Calculated properties

Q: What does SOGGA give for hexagonal Y<sub>3</sub>FeMg<sub>5</sub> in P-62m, hexagonal (remark: not the ground state)?
A: The net magnetic moment μ is 0.33 μB per atom.

Task: estimate the HSE06 result for cubic molybdenum dioxide in Pa-3, cubic (on the lattice of RuO2).
Answer: calculated bandgap 0.00 eV

Q: What does r2SCAN give for orthorhombic ScCoZn in Imma, orthorhombic (-1% biaxial strain in the (100) plane)?
A: The cell volume per atom is 14.5 Å^3/atom.

Task: estimate the MACE-MPA-0 (machine-learned potential) result for hexagonal Ti<sub>5</sub>Ge<sub>3</sub>O in P6<sub>3</sub>/mcm, hexagonal.
Answer: shear modulus (VRH average) 82.07 GPa, Hill-averaged Young's modulus 211.6 GPa, C11 291.8 GPa, C12 133.1 GPa, C13 102.5 GPa and C33 252.8 GPa